Computed values

We ran hybrid DFT (HSE06) on BaCaSnBi (space group Pmmm) (remark: doubtful: the cell and its end members may not have kept one structure) and found that its energy of mixing from Ca2SnBi and Ba2SnBi in the P4/mmm structure is 51.98 meV/atom.